Calculated properties

With optB86b-vdW, we obtain for an antiparallel heterostructure with CdI2-type ZnBr2 as the upper layer and ZrSe2 as the lower layer, AbC AcB stacked (site order bottom to top, uppercase = anion, coherently strained layers) (remark: not checked against measurements) an electrostatic potential step (vacuum above minus below) of 142.6 mV, an interlayer shear mode of rigid layers of 15.2 cm-1 and an interlayer breathing mode of rigid layers of 30.4 cm-1.

Calculations on an O atom (bonded to 3 In; 3.02 Å from the defect) at interstitial H (charge -1; as a hydroxyl; nearest metals In at 2.4 Å, In at 2.7 Å, In at 2.7 Å, In at 3.3 Å and In at 3.4 Å) in amorphous InZnO_x (In/Zn = 2/1) with HSE06 on r2SCAN geometries (remark: such values missed their lab check; a learned potential made the glass; it may ionize in a larger cell; metals trap two of the electrons, and in HSE06 such forms are almost never as stable as charge +1) yield a quadrupole coupling C_Q of ¹⁷O of -2.19 MHz.

Calculations on [Cd(CH2N5)2(H2O)4] in water (distorted octahedral, singlet, ligand bound by 2 ring N; ligand, in any protonation state: 5-aminotetrazolate) with ωB97M-V/SMD//B3LYP-D4 with no outer waters yield an intrinsic atomic orbital charge on Cd of 1.55 e, a mean intrinsic atomic orbital charge per 5-aminotetrazolate ligand of -0.77 e, a mean intrinsic atomic orbital charge per water ligand of 0.00 e and an intrinsic atomic orbital charge on the most positive H of 0.423 e.

Calculations on an added fluorine atom in amorphous Ti47N33O20 (ensemble average over cells, no zero-point contribution) with RPBE on rescaled r2SCAN geometries (remark: not checked against measurements; a site's energy may be too low, if the glass itself settled; a most stable site has a host atom moved to another place, and a lower one may have been missed; the glass itself settled at a site, which makes this unsure; the glass itself settled at a saddle, which makes this unsure; a cell of the glass isn't fully settled; the settled glass's own saddles weren't calculated, which makes the barrier unsure; for H in metallic glasses such barriers are mostly above the measured ones; a learned potential made the glass) yield an activation energy of diffusion of 2.45 eV.

Calculations on the band of the Si-O stretch of OH bonded to Si and Zn (one mode per cell) at the reacting site before the step Zn-O-H* + HfCl4 → Zn-O-HfCl3* + HCl (earlier: ZnMe2 binds at O-H and loses Me as CH4, then H2O replaces the grafted group's Me with OH, releasing CH4) on α-cristobalite SiO2(101) with 4.9 single silanols per nm² (1.6 nm² cell) with DFT (PBEsol) (remark: not checked against measurements; rough, from few k-points) yield an infrared intensity (per cell, summed over both in-plane directions) of 170 km/mol.

With HISS, we obtain for interstitial F neighboring Ge on a lattice site in silicon (total magnetic moment 1 μB for q = 0 and 0 μB for q = -1, metastable configuration at q = 0) (remark: one charge is never the lowest (negative U); the pair isn't bound at some charges; such values missed their lab check) a vertical emission energy if radiative (electron capture at charge 0) of 0.88 eV and a vertical photoionization energy (hole release from charge 0) of 0.54 eV.

With DFT-LDA, we obtain for (Li, Si) co-doped layered hexagonal GaN with 12.5% Li and 25% Si on the cation sites, layers held flat (zero stress, one Ga30Si12Li6N48 special quasirandom structure (SQS)) (remark: the same calculation in HSE06 missed its lab check) a calculated band gap (counting any defect levels) of 1.49 eV.

Calculations on an O atom (in ClMoO2; bonded to Mo, and to Y of the surface) of reacted MoO2Cl2 (split into ClMoO2 (on O and Y) and Cl (on Y)) on hydroxylated cubic bixbyite Y2O3(111) (3.1 bridging OH/nm²) (adsorbate coverage of 0.52 per nm²) with r2SCAN on r2SCAN+rVV10 geometries (remark: other products may be lower) yield a Bader charge of O (ground state) of -0.96 e, a Bader charge of O (with the core hole, counting its charge) of -0.64 e and an adsorbate's gain of Bader electrons with the core hole (which overstates the charge transfer) of 0.42.

With HSE06 hybrid DFT, we obtain for W on Hf's site next to interstitial H in monoclinic HfO2 (P21/c) (charge -1, spin 1, about C1 symmetry, nucleus: O with 1 W at 2.01 Å and 2 Hf at 2.01 to 2.08 Å, 2.01 Å from the atom with the most spin) a principal ¹⁷O hyperfine value (smallest in size) of -2.38 MHz, a principal ¹⁷O hyperfine value (middle in size) of -4.62 MHz, a principal ¹⁷O hyperfine value (largest in size) of 5.10 MHz and a core-polarization part of the isotropic ¹⁷O hyperfine coupling of 2.69 MHz.

Calculations on a Sc-on-Si substitution in β-silicon carbide (spin state with total moment 0 μB for defect charge +1 and 1 μB for defect charge 0) with r2SCAN meta-GGA (remark: the spin is unsure; may be a broken-symmetry spin state; one charge would lose its carrier to a band; this method missed its lab check) yield a transition level above valence band (+1/0) of -0.17 eV and a transition level below conduction band (+1/0) of 1.89 eV.

Calculations on MoO2Br2/SiH2I2 thermal ALD of MoSi2 on Mo/Si-terminated tetragonal MoSi2(110) (doses: 10 Pa for 2 s then 100 Pa for 10 s, with 5 s purges) with a mean-field microkinetic model on RPBE//rev-vdW-DF2 (worse than guessing on published processes) (remark: this model missed its lab check; some by-products' volatility is assumed; self-limited growth, with solid SiO2 favoured) yield a net Mo growth per cycle (300 °C) of 0.44 atoms/nm², a net Si growth per cycle (300 °C) of 0.87 atoms/nm², a net Mo growth per cycle (400 °C) of 2.7 atoms/nm² and a net Si growth per cycle (400 °C) of 5.5 atoms/nm².

With DFT (PBEsol), we obtain for a CuInP2S6-type monolayer of CuYP2S6 (in a form with the mobile ion in the middle plane, moved towards the other metal, on the polar form's lattice) (remark: not checked against measurements) an energy relative to the polar form of 107.92 meV per 10-atom cell.

Calculations on a surface W atom (bonded to 10 W, and to B of the adsorbate; level with the adsorbate-free surface's top heavy atom) beside the adsorbed product of the step BCl3 → BCl2* + Cl* on pristine tungsten (110) substrate (adsorbate coverage of 0.88 per nm²) with r2SCAN+rVV10 (remark: the product may have lower forms) yield a shortest bond length W-W of 2.66 Å, a longest bond length W-W of 3.26 Å and a bond length W-B (to the adsorbate) of 2.19 Å.

Calculations on an In atom (bonded to 5 O; 3.03 Å from the defect) at interstitial H (charge +1; as a hydroxyl; nearest metals Zn at 2.5 Å, In at 2.8 Å, In at 2.9 Å, In at 2.9 Å and In at 3.0 Å) in In-Ga-Zn oxide (amorphous, 10:1:1 metal atomic ratio) with r2SCAN meta-GGA (remark: not checked against measurements; a learned potential made the glass; without the cell's charged background, about 0.2 eV higher per unit of positive charge; with the core hole its sign may differ) yield an initial-state In 1s binding-energy shift (relative to its element's mean in the defect-free film) of -0.07 eV and an initial-state In 1s binding-energy shift (relative to the same atom without the defect) of 0.26 eV.

With transition-state theory on HSE06-D3(BJ)//r2SCAN+rVV10 with a ωB97M-V cluster correction, we obtain for the etch step (*N)2(*NH)SiH + H2O(g) → (*N)2SiH(OH)···*NH2 (H2O adding across the Si-N back bond (to *NH)) on β-Si3N4(0001) (NH2: 6.0 nm⁻², NH: 6.0 nm⁻²) (1.50 nm² slab model) (remark: r2SCAN+rVV10 missed its lab check on barriers) a log10 of the rate constant of crossing the barrier in s⁻¹ (from the adsorbed state, 25 °C) of -17.2, a log10 of the rate constant of crossing the barrier in s⁻¹ (from the adsorbed state, 250 °C) of -4.4 and a log10 of the rate constant of crossing the barrier in s⁻¹ (from the adsorbed state, 600 °C) of 2.3.

Calculations on the gas-phase oxidative addition Ru(Me-amd)2(CO) + CH4 → RuH(Me-amd)2(CH3)(CO) (Me-amd: N,N'-dimethylacetamidinate) with ωB97M-V on a saddle from the learned potential OrbMol-v2 (remark: not checked against measurements; DFT didn't confirm this saddle) yield a transition-state electronic energy relative to the separated reactants (singlet path, step 1 of 2) of 17.8 kJ/mol.

With r2SCAN meta-GGA, we obtain for interstitial H in a non-crystalline In-Ga-Mg mixed oxide (In:Ga:Mg = 1:1:1 by moles of metal) (charge state -1, H bonded to two In atoms (1.83 and 2.02 Å), closest O 2.25 Å away from H) (remark: a learned potential made the glass; this method's wavenumbers just missed their lab check) a highest harmonic wavenumber of H of 1577 cm-1 and a Bader charge of H of -0.46 e.

Calculations on an O atom (bonded to 1 Ga and 3 Zn; 3.34 Å from the defect) (the lower in shift of 2 such) at interstitial H (charge -1; as a hydroxyl; nearest metals Zn at 2.4 Å, Ga at 2.4 Å, Zn at 2.4 Å, Zn at 2.6 Å and Ga at 3.2 Å) in amorphous GaZnO_x (Ga/Zn = 1/1) with r2SCAN meta-GGA (remark: not checked against measurements; a learned potential made the glass; metals trap two of the electrons; includes a lasting rearrangement of the glass; without the cell's charged background, about 0.2 eV higher per unit of positive charge; with the core hole its sign may differ) yield an initial-state O 1s binding-energy shift (relative to its element's mean in the defect-free film) of -0.27 eV and an initial-state O 1s binding-energy shift (relative to the same atom without the defect) of -0.08 eV.

Calculations on a Ni-on-Ti substitution in rutile titanium dioxide (#136) (charge +2, spin 1, about Cs symmetry, nucleus: Ti with 6 O at 1.81 to 2.20 Å, 2.2 Å from the atom with the most spin) with HSE06 hybrid DFT (remark: not checked against measurements; a lower, rearranged state exists; the ground state is unsure; the sign means little, as η is near 1) yield a quadrupole coupling eQVzz/h of ⁴⁷Ti of -29.6 MHz and a field-gradient asymmetry η of 0.95.

Calculations on an In dangling bond (backed by two P and one O) with added H near the interface of Al2O3 on In-terminated InP(001) (0.3 Å into the InP from interface 2, the lower cation-terminated (001) face of InP against Al2O3) with HSE06 hybrid DFT (remark: one site in one model; the defect moves or rebonds away from this site; a lower structure may be missing; a form with H as a separate proton is probably lower; not checked against measurements) yield a binding energy (positive if bound) relative to interstitial H 9.1 Å into the InP (Fermi level at the VBM of InP) of -1.09 eV.

With HSE06-D3(BJ)//r2SCAN+rVV10, we obtain for the ligand transfer F* + AlCl2(CH3) → Cl* + AlFCl(CH3), which hands Cl to a top Sn atom (originally bonded to 6 F) on SnF4(001) (1.65 nm² cell) (remark: r2SCAN+rVV10 missed its lab check on barriers; a higher saddle may lie on the way) an activation barrier (from the adsorbed state) of 0.34 eV, a transition-state energy (relative to the separated reactants) of -0.80 eV, a reverse barrier (from the adsorbed products) of 0.80 eV and an overall barrier (largest rise from any state to a later one, desorption included) of 1.00 eV.

With r2SCAN meta-GGA, we obtain for an O atom (bonded to 4 In; 3.89 Å from the defect) at an O vacancy (charge +2; the missing O was bonded to 3 In and 1 Ga; nearest metals In at 2.2 Å, Ga at 2.2 Å, In at 2.3 Å, In at 2.5 Å and In at 3.3 Å) in amorphous InGaO_x (In/Ga = 3/1) (remark: such values missed their lab check; a learned potential made the glass; the structure isn't a minimum in HSE06) a quadrupole coupling C_Q of ¹⁷O of -1.62 MHz and a field-gradient asymmetry η of 0.72.

Calculations on CH3CH2OH(ads) → CH3CH2O(ads) + H(ads) on Mo(110) at a PF3 precoverage of 3.6 nm⁻² (lateral cell area: 1.12 nm²) with r2SCAN+rVV10//rev-vdW-DF2 (remark: the same calculation in rev-vdW-DF2 missed its lab check on clean surfaces' barriers) yield an activation barrier from the adsorbed reactant of 0.26 eV, a reverse activation barrier from the separately adsorbed products of 1.86 eV and an energy of the transition state less that on the clean surface, both relative to the gas of -0.21 eV.

With CCSD(T)//ωB97X-D3(BJ), we obtain for the gas-phase ligand exchange InH2Cl + SiH4 → InH3 + SiH3Cl (remark: not checked against measurements) a reaction enthalpy at 298 K of 41.9 kJ/mol.